Computed values

PBEsol gives ordered GeTe0.75S0.25 (Pm-3m) an enthalpy of formation of -0.08 eV atom⁻¹.

PBEsol predicts that a neutral C-on-Ge antisite in GeC7 (P-43m) (64-atom cell, Ge-rich) (remark: doubtful: it includes the strain energy of another functional's geometry) has a defect formation energy of -4.76 eV.